DFT results

PdCu₃Al₂ (space group Fddd, orthorhombic) by r²SCAN => elastic tensor component C11 281 GPa, elastic tensor component C12 124 GPa, elastic tensor component C13 63.3 GPa, elastic tensor component C22 217 GPa, elastic tensor component C23 126 GPa, elastic tensor component C33 283 GPa
Ti₃Nb₂MoB₄ (space group Amm2, orthorhombic) by r²SCAN => elastic tensor component C44 181 GPa, elastic tensor component C55 172 GPa, elastic tensor component C66 194 GPa